Computed values

At the r2SCAN meta-GGA level, HfCr6Ga6 (Imm2) shows a N_5d(E_F) of Hf in states/(eV·Hf atom) of 0.50, a N_3d(E_F) of Cr in states/(eV·Cr atom) of 0.55, a N_4s(E_F) of Ga in states/(eV·Ga atom) of 0.050 and a N_4p(E_F) of Ga in states/(eV·Ga atom) of 0.21.
According to r2SCAN+U, rhombohedral NiTi₃V₂(PO₄)₆ (R3, #146) has a mean Bader effective charge Q_B of Ni of 1.47 e, a mean Bader effective charge Q_B of Ti of 2.47 e, a mean Bader effective charge Q_B of V of 1.66 e, a mean Bader effective charge Q_B of P of 3.90 e and a mean Bader effective charge Q_B of O of -1.48 e.
At the r2SCAN meta-GGA level, tetragonal HfTiZn₂ (P4/mmm, #123) shows a Hf 5d PDOS per atom integrated over occupied states of 3.6, an occupied Hf 5d band center relative to the Fermi level of -1.92 eV, a Ti 3d PDOS per atom integrated over occupied states of 3.2, an occupied Ti 3d band center relative to the Fermi level of -1.42 eV, a Zn 3d PDOS per atom integrated over occupied states of 9.9 and an occupied Zn 3d band center relative to the Fermi level of -7.37 eV.
At the r2SCAN+U level, triclinic NaMn₂H₂Si₃BO₁₁ (P-1, #2) shows an elastic constant C11 of 218 GPa, an elastic constant C12 of 53.4 GPa, an elastic constant C13 of 46.7 GPa, an elastic constant C22 of 134 GPa, an elastic constant C23 of 49.5 GPa and an elastic constant C33 of 138 GPa.
According to r2SCAN meta-GGA, low-temperature Ru₂Ge₃ has an elastic constant C11 of 294 GPa, an elastic constant C12 of 120 GPa, an elastic constant C13 of 123 GPa, an elastic constant C22 of 329 GPa, an elastic constant C23 of 121 GPa and an elastic constant C33 of 315 GPa.
According to r2SCAN+rVV10 shifted to the HSE06 gap, triclinic TcHBrCl₆ (P1, #1) has a principal refractive index at 589 nm (51° from b) of 1.96, a n (λ = 589 nm, E at 21° to a) of 2.01 and a refractive index n for 589 nm light polarised almost normal to the a–b plane of 2.52.
According to r2SCAN meta-GGA, orthorhombic Sr₃Pt₄Ga₄ (Immm, #71) has an avg. Bader vol. (Sr) of 18.8 Å3, an avg. Bader vol. (Pt) of 29.4 Å3 and an avg. Bader vol. (Ga) of 17.7 Å3.
According to r2SCAN meta-GGA, Sr5MgZn4 (P4/mmm) has a cell volume per atom of 30.7 Å^3/atom.
At the HSE06 hybrid DFT level, monoclinic CuNi₂F₆ (C2/m, #12) shows a calculated smallest direct gap of 4.09 eV.
According to r2SCAN+rVV10, rhombohedral K₃Y₃TiSe₈ (R-3m, #166) has an enthalpy of formation of -1.86 eV per atom.
At the r2SCAN meta-GGA level, monoclinic Ca₄NiAg (C2/c, #15) shows a Ni 3d PDOS per atom integrated over occupied states of 9.2, an occupied Ni 3d band center relative to the Fermi level of -1.54 eV, an Ag 4d PDOS per atom integrated over occupied states of 9.9 and an occupied Ag 4d band center relative to the Fermi level of -5.10 eV.
According to r2SCAN meta-GGA, trigonal Mg₃P₂ (P-3m1, #164) has a r²SCAN bandgap excluding SOC of 1.64 eV. In experiments on Mg3P2 (Ia-3), the band gap is 1.6 eV (approximate value).
At the HSE06 hybrid DFT level, monoclinic K₃Np₂VSe₆ (C2/m, #12) shows a calculated smallest direct gap of 1.78 eV.
According to r2SCAN meta-GGA, ScPdSi2 (Cmcm) has an unsigned quadrupole coupling constant (QCC) of Pd of 90.1 MHz and a highest zero-field quadrupole resonance frequency of the Pd nuclei of 27.0 MHz.
At the r2SCAN meta-GGA level, orthorhombic W₂MoNiB₃ (Cmcm, #63) shows an imaginary part of the dielectric constant due to interband transitions at 0.5 eV of 59, an imaginary part of the dielectric constant due to interband transitions at 0.75 eV of 54, an imaginary part of the dielectric constant due to interband transitions at 1 eV of 47, an imaginary part of the dielectric constant due to interband transitions at 1.25 eV of 35, an imaginary part of the dielectric constant due to interband transitions at 1.5 eV of 29 and an imaginary part of the dielectric constant due to interband transitions at 2 eV of 28.
At the r2SCAN+rVV10 level, monoclinic C₆H₁₀Cl₄CuN₈ (P2₁/c, #14) shows an electron effective mass m_e* along the c direction of 5.0 m₀ and an effective electron mass in the b direction of 6.9 m₀.